According to PBEsol on r²SCAN geometries, Zr substituted at the Nb position in non-crystalline NbN (mean over sites) (remark: not checked against measurements; a learned potential made the glass; sites were chosen for an easy hop of the host's atom) has a solute–vacancy binding energy for an adjacent Nb vacancy (positive = attraction) of 0.10 eV, a migration energy for exchange with a neighbouring Nb vacancy of 1.24 eV and an excess activation energy of vacancy-mediated hopping over Nb's own (hop barrier difference less vacancy binding) of -0.40 eV.